Calculations on Cu1 Mo2 Ni1 Ti8 (space group I4/mmm) with DFT (PBEsol) yield an electronic density of states near the Fermi level (within about 0.4 eV) of 1.383 states/eV per atom.